Computed values

At the PBE0-D3(BJ)//ωB97M-V level, the gas-phase reaction SeH(CF3) → Se + CHF3 (remark: not checked against measurements; the products need a change of spin) shows an activation enthalpy at 298 K (one step) of 258.7 kJ/mol. According to LDA on r²SCAN+rVV10 geometries, a t-HfO2 (110) slab in vacuum (P42/nmc, 6 cation layers) (indexed on a 3.6 × 3.6 × 5.2 Å cell, with 1 HF taken up on each face per 26 Å² cell) (remark: not checked against measurements; it may have no barrier to the lower form; only metastable) has a surface energy (mean of both faces, relative to the crystal and free HF at 0 K) of 0.55 J/m² and an energy relative to the bulk monoclinic (P21/c) phase and free HF at 0 K of 262.7 meV per cation. At the PBEsol on HSE06 geometries level, In on Si's site in diamond cubic Si [Fd-3m] (charge 0, spin 1/2, about Cs symmetry, nucleus: Si with 4 Si at 2.34 to 2.36 Å, 6.16 Å from the atom with the most spin) (remark: the cell is far too small for this state) shows a net spin on the atom (in its Voronoi cell) of 0.015 electrons. At the RPBE+D4 level, the coherent interface of Cu(111) with two sheets of h-BN (matched at 1:1 surface cells, rotated by 0°, BN strained by 0.7% and 0.7%) (remark: the same calculation in r2SCAN missed its lab check; an idealized interface) shows a work of adhesion of 0.75 J/m². At the r²SCAN+rVV10 level, the reaction Mo(CO)6 → Mo(CO)5* + CO* at a full inhibitor layer of trimethoxy(phenyl)silane (bound by SiPh(OMe)3 → SiC9H13O3* + ½ H2; 1.3 per nm²) on bare Mo(110) (1.54 nm² cell) (remark: not checked against measurements; from a constrained structure, not a true saddle) shows a transition-state energy (relative to the separated reactants) of -3.57 eV and a shift of the transition-state energy by the inhibitor (inhibited less uninhibited surface, each at its best site) of 1.75 eV. According to transition-state theory on r²SCAN+rVV10, the reaction C2H5O* → C2H4 + OH* at a full inhibitor layer of ethanol (bound by EtOH + OH* → C2H5O* + H2O; 3.4 per nm²) on amorphous MoO3 with 4.1 OH per nm² (a model of molybdenum's native oxide) (1.46 nm² cell) (remark: this method missed its lab check on layers' densities and losses; from a constrained structure, not a true saddle; one patch of a glass that a learned potential made; with estimated vibrations) has a log10 of the prefactor of the forward reaction in s⁻¹ (250 °C) of 13.5 and a log10 of the rate constant of the forward reaction in s⁻¹ (250 °C) of -0.7. At the HSE06 on r²SCAN geometries level, a Ga atom (neighbours O at 1.81, 1.81 and 1.85 Å; nearest metal Zn at 2.62 Å; 2.45 Å from the defect) with the most spin in its sphere at an O vacancy holding one H (charge 0; as H on metal; the missing O was bonded to 3 In and 1 Ga; nearest metals In at 1.8 Å, In at 2.4 Å, Ga at 2.5 Å, In at 3.5 Å and In at 3.6 Å) in amorphous In-Ga-Zn-O (In:Ga:Zn = 2:1:1) (remark: a learned potential made the glass; this form is never the stable one in HSE06) shows a net s spin on the atom (in its PAW sphere) of 0.058 electrons, a net p spin on the atom (in its PAW sphere) of 0.097 electrons and a net d spin on the atom (in its PAW sphere) of 0.019 electrons. According to DFT (r2SCAN), substitutional Ti on the Al sublattice at the Σ3 (112)/[1-10] STGB in L1_2 Al3Sc (one solute atom per 1.64 nm²) (remark: not checked against measurements; the host has moments that may be an artifact; the cut leaves faces that lie above the crystal's plain ones) has a Rice-Wang change in the work of separation per solute atom (negative if embrittling) (solute left where the cleavage finds it) of 1.02 eV, a change in the work of separation per area (solute left where the cleavage finds it) of 0.10 J/m² and a free-surface segregation energy from a substitutional site in bulk Al3Sc (negative if bound) (solute left where the cleavage finds it) of -0.23 eV. At the rev-vdW-DF2 level, an ordered monolayer of the phosphonic acid C18H39O3P (R-PO(OH)2 → RPO3H* + H*, R = octadecyl, H* on a surface anion) on bare wurtzite ZnO(10-10) (2.98 molecules per nm², 1 per cell) shows a number of gauche bonds in the tails of 0 per cell, a mean number of bonds to the surface of 2 per molecule and a mean bond length from the molecule's O to the surface's Zn of 1.94 Å. At the a collision-limit estimate on r²SCAN-D4//PBE0-D3(BJ) with Lindemann falloff level, the gas-phase reaction TaBr4 → TaBr3 + Br (remark: not checked against measurements; a ground state's spin is unsure) shows a log10 of an upper bound on the rate constant in s⁻¹ (300 °C, in 100 Pa of N2) of -17.5. According to ωB97M-V//r²SCAN+rVV10, the etch step *OH + *OH → *O + H2O(g) (H2O forming from OH and a neighbouring OH; once the site has reacted with 2 HBr) on adsorbate-free m-ZrO2(-111) (1.33 nm² cell) (remark: not checked against measurements; a higher saddle may lie on the way; the initial surface may have a lower form; the saddle covers only a later part of the step; the saddle covers only part of the step) has a reverse barrier (from the adsorbed products) of 0.48 eV. According to r²SCAN+rVV10, layered hexagonal (held flat) GaN with Yb on 16.7% of the cation sites (stress-free, one quasi-random Ga40Yb8N48 cell) (remark: not checked against measurements) has a lattice constant a of 3.409 Å and a lattice constant c of 4.696 Å.